First-principles data

Formula	Symmetry	System	Method	Result
VSeClBr	Imm2, #44	fixed VSClBr cell	PBE+D3(BJ)	density of states within about 0.2 eV of the Fermi energy 0.633 states/eV per atom; Fermi-surface average of vF 1.534 10⁵ m/s; spin polarisation near the Fermi level 93.03 %; largest local spin magnetic moment μ_spin 1.252 Bohr magnetons
Ga3AlO6	Cm	-1.5% biaxial strain in the (001) plane, other dimensions held	PBEsol	hole conductivity effective mass (directional harmonic mean) 2.774 mₑ; elastic strain energy 6.314 meV/atom; average of the two in-plane principal stresses (tension taken as positive) -6.234 GPa